compound	case	theory	remark	result
clean NiSi(010) (Pnma setting, b the shortest axis)	surface Ni atom (bonded to 4 Si, and to Br of the adsorbate; 0.2 Å above the adsorbate-free surface's top heavy atom) beside intact adsorbed HBr, coverage 0.89 × 10¹⁴ cm⁻²	r²SCAN ΔSCF on r²SCAN+rVV10 geometries	its lab check passed, but had no case like this; the thin slab distorts; the surface is metastable, as it has a lower form; its calibration, in a metal, may not carry over; at best metastable, as a reacted form is lower	core-level Ni 2p3/2 binding energy (from the Fermi level, calibrated to one measured line) 852.88 eV
bare NiAl(110)	surface Ni atom (bonded to 6 Al and 4 Ni, and to Cl of the adsorbate; 0.2 Å below the adsorbate-free surface's top heavy atom; one of 2 alike) beside reacted SiHCl3 (split into Cl2HSi (on Ni) and Cl (on Al and Ni)), coverage 1.08 per nm²	RPBE ΔSCF on r²SCAN+rVV10 geometries	its lab check passed, but had no case like this; other products may be lower	core-level Ni 2p3/2 binding energy (from the Fermi level, calibrated to one measured line) 852.45 eV; core-level Ni 2p3/2 binding-energy shift (relative to the substrate's own line) -0.42 eV